First-principles data

compound  space group  case  method  remark  result
indium nitride (InN)  -  substitutional Ti impurity at the In site (TiIn), on 1 of 18 sublattice sites  LDA  doubtful: it includes the strain energy of another functional's geometry  energy of substitution -3.21 eV
calcium magnesium oxide (CaMgO4)  P2_1/c, monoclinic  -  PBEsol  -  theoretical direct band gap 3.553 eV
Mg3Au intermetallic  P6_3/mmc, hexagonal  substitutional Cd impurity at the Mg site (CdMg) (11-fold site), (0001)-oriented, in-plane biaxial strain of -0.8%, 1 of 24 sites doped  PBE  -  energy of substitution 0.03 eV
CaLa intermetallic  P4/mmm, tetragonal  -  PBE  -  near-Fermi-level density of states (DOS, window half-width ≈ 0.4 eV) 1.822 states/eV per atom; Drude plasma energy ħω_p averaged over directions 3.534 eV; ωp (basal plane) 3.696 eV; Drude plasma frequency for light polarized along c 3.184 eV; direction-averaged ρλ 14.14 10⁻¹⁶ Ω m²; in-plane ρλ product 12.65 10⁻¹⁶ Ω m²
Cd2SSe  Pmn2_1, orthorhombic  (1 0 0) face, film 6.3 angstroms in thickness  HSE06@PBE  -  theoretical direct band gap 2.425 eV
LaAgO2  P63/mmc  (11-20) surface, 5.8 Å film  r²SCAN  -  ionization potential (IP) 4.04 eV
SnTi2Sr2BaO9  P3m1, trigonal  -  r²SCAN  -  atomic volume 12.7 Å³ per atom
tantalum niobium carbide (Ta2NbC3)  C2/m, monoclinic  substitutional S impurity at the C site (SC) (site 2 of 2), on 1 of 15 sublattice sites  optB88-vdW  doubtful: it includes the strain energy of another functional's geometry  energy of substitution 0.92 eV
Ge3Si  R3m  (11-20) surface, 6.0 Å film, hydrogen-capped  HSE06@PBE  -  theoretical bandgap energy 2.11 eV
tungsten molybdenum silicide (W2MoSi6)  -  (001) thin film, ~10 Å slab cut parallel to {100} of the tetragonal parent structure, with Nb occupying the outermost W sites  PBEsol  -  work function Φ 4.88 eV
Mg6TeSe5  P31m  -  LDA  -  formation energy per atom -1.11 eV/atom
bismuth antimonide (BiSb3)  R3m, rhombohedral  substitutional Sn impurity at the Sb site (SnSb) (next to 6 Sb), on 1 of 21 sublattice sites  PBEsol  -  energy of substitution -0.06 eV